Calculated properties

| crystal | symmetry | case | theory | calculated largest energy gap near the Fermi level [eV] | calculated occupied-unoccupied gap [eV] |
|---|---|---|---|---|---|
| InGa6Sb7 | P1 | - | HSE06 | 0.637 | 0.637 |
| Ga7AlSb8 | Cm | Cd substituting for Ga (site 5 of 7), 1 in 21 | HSE06 | 0.599 | 0.000 |
| HgCd2SeTe2 | #156 | - | HSE06 | 0.537 | 0.537 |
| Cd2Hg2SSe3 | R3m | neutral Se vacancy (next to 1 Cd and 3 Hg), 32-atom cell | r²SCAN | 0.309 | 0.309 |